Mo substituting for Al at the Σ5 (310)[001] symmetric tilt grain boundary in θ-CuAl2 (one solute atom per 0.91 nm²) was studied in r2SCAN meta-GGA (remark: not checked against measurements), where its segregation energy at the most stable site, relative to a substitutional site in bulk CuAl2 (negative = favorable segregation) equals -0.56 eV.
Within RPBE, C diffusing along a symmetric Σ5 (210)[001] tilt boundary in BCC molybdenum (remark: the same calculation in r2SCAN missed its lab check) is found to have a segregation energy relative to the most stable site in bulk Mo (negative = favourable) of -2.10 eV.